bare ruthenium(0001), reaction [C6H5N]H* + RuCp2 → [C6H5N]Ru(C5H5)* + CpH (RuCp2 = bis(cyclopentadienyl)ruthenium) at a full inhibitor layer of aniline (bound by aniline → C6H6N* + ½ H2; 1.9 per nm²), 1.57 nm² cell, gas at 10 Pa | transition-state theory on r2SCAN+rVV10 (remark: not checked against measurements; with estimated vibrations) | base-10 logarithm of the per-site net rate in s⁻¹ at 150 °C, assuming no competing reactions -18.0 | base-10 logarithm of the per-site net rate in s⁻¹ at 250 °C, assuming no competing reactions -14.7 | base-10 logarithm of the per-site net rate in s⁻¹ at 350 °C, assuming no competing reactions -12.3
amorphous Si3N4 with 4.3 NH2 and 4.3 NH per nm², reaction [C5H7O2]* + Hf(MeCp)2Me(OMe) → Me* + [C5H7O2]Hf(MeCp)2(OMe) (Hf(MeCp)2Me(OMe) = methoxo(methyl)bis(methylcyclopentadienyl)hafnium) at a full inhibitor layer of acetylacetone (enol) (bound by Hacac + NH2* → C5H7O2* + NH3; 3.4 per nm²), less one molecule per cell,, 1.16 nm² cell, gas at 10 Pa | transition-state theory on rev-vdW-DF2//r2SCAN+rVV10 (remark: not checked against measurements; a higher saddle may lie on the way; an unconfirmed saddle; its edge-sharing tetrahedra may be unusually reactive; one patch of a glass that a learned potential made; the slab has a lower form; with estimated vibrations) | base-10 logarithm of the per-site net rate in s⁻¹ at 150 °C, assuming no competing reactions -37.1 | base-10 logarithm of the per-site net rate in s⁻¹ at 250 °C, assuming no competing reactions -31.0 | base-10 logarithm of the per-site net rate in s⁻¹ at 350 °C, assuming no competing reactions -26.8
amorphous Al2O3 with 7.2 OH/nm², reaction O-H* + AlMe2(OiPr) → O-AlMe2* + iPrOH (AlMe2(OiPr) = isopropoxodimethylaluminium) at a full inhibitor layer of (dimethylamino)trimethylsilane (bound by SiMe3(NMe2) + H* → SiC3H9* + C2H7N; 2.7 per nm²), less one molecule per cell,, 1.11 nm² cell, gas at 10 Pa | transition-state theory on rev-vdW-DF2//r2SCAN+rVV10 (remark: not checked against measurements; one patch of a glass that a learned potential made; the slab has a lower form; with estimated vibrations) | base-10 logarithm of the per-site net rate in s⁻¹ at 150 °C, assuming no competing reactions 4.4 | base-10 logarithm of the per-site net rate in s⁻¹ at 250 °C, assuming no competing reactions 4.3 | base-10 logarithm of the per-site net rate in s⁻¹ at 350 °C, assuming no competing reactions 4.3
bare tungsten(110), reaction Mo(cht)(CO)3 → Mo(cht)(CO)2* + CO* (Mo(cht)(CO)3 = tricarbonyl(cycloheptatriene)molybdenum) at a full inhibitor layer of trimethoxy(propyl)silane (bound by Si(nPr)(OMe)3 → SiC5H13O2* + CH2O* + ½ H2; 2.0 per nm²), 1.48 nm² cell, gas at 10 Pa | transition-state theory on optB88-vdW//r2SCAN+rVV10 (remark: not checked against measurements; from a constrained structure, not a true saddle; the inhibitors move aside, over an unknown barrier; the product can fall back, so it assumes a further step that takes 1 s; with estimated vibrations) | base-10 logarithm of the per-site net rate in s⁻¹ at 150 °C, assuming no competing reactions -7.0 | base-10 logarithm of the per-site net rate in s⁻¹ at 250 °C, assuming no competing reactions -7.8 | base-10 logarithm of the per-site net rate in s⁻¹ at 350 °C, assuming no competing reactions -9.4
methylated amorphous SiO2 as a model for SiOCH, with 2.8 Si–CH3 nm⁻² and 1.4 OH nm⁻², reaction O-[C3H9Si]* + Ru(EtCp)2 → O-Ru(EtCp)* + [C3H9Si]EtCp (Ru(EtCp)2 = bis(ethylcyclopentadienyl)ruthenium) at a full inhibitor layer of hexamethyldisilazane (bound by SiMe3(NHSiMe3) + H* → SiC3H9* + SiC3H11N; 0.7 per nm²), 1.45 nm² cell, gas at 10 Pa | transition-state theory on ωB97M-V//r2SCAN+rVV10 (remark: not checked against measurements; from a constrained structure, not a true saddle; one patch of a glass that a learned potential made; the final products' energy is unknown; the slab may have a lower form; with estimated vibrations) | base-10 logarithm of the per-site net rate in s⁻¹ at 150 °C, assuming no competing reactions -44.6 | base-10 logarithm of the per-site net rate in s⁻¹ at 250 °C, assuming no competing reactions -36.3 | base-10 logarithm of the per-site net rate in s⁻¹ at 350 °C, assuming no competing reactions -30.6
amorphous HfO2 with 6.7 OH/nm², reaction [C6H6N]* + MoO2Cl2 → Cl* + [C6H6N]MoO2Cl at a full inhibitor layer of aniline (bound by aniline + OH* → C6H6N* + H2O; 4.2 per nm²), 1.19 nm² cell, gas at 10 Pa | transition-state theory on r2SCAN+rVV10 (remark: not checked against measurements; an unconfirmed saddle; in the adsorbed product the ligand only bridges to the surface; one patch of a glass that a learned potential made; with estimated vibrations) | base-10 logarithm of the per-site net rate in s⁻¹ at 250 °C, assuming no competing reactions -4.1 | base-10 logarithm of the per-site net rate in s⁻¹ at 400 °C, assuming no competing reactions -3.7 | base-10 logarithm of the per-site net rate in s⁻¹ at 550 °C, assuming no competing reactions -3.3